Q: What does r²SCAN give for F on C's site next to Ge on Si's site in 4H-SiC (space group P63mc) (4H polytype, charge -1, on the C site with 4 Si at 1.88 to 1.90 Å and the Si site with 4 C at 1.88 to 1.89 Å) (remark: such values missed their lab check)?
A: The initial-state C 1s binding-energy shift from the perfect crystal (one atom 3.5 Å from the defect's centre, the higher in value of 2 sorts there) is 0.09 eV, the initial-state C 1s binding-energy shift from the perfect crystal (one atom 3.6 Å from the defect's centre) is -0.34 eV, the initial-state C 1s binding-energy shift from the perfect crystal (one atom 5.5 Å from the defect's centre) is -0.44 eV and the initial-state C 1s binding-energy shift from the perfect crystal (one atom 5.6 Å from the defect's centre) is -0.45 eV.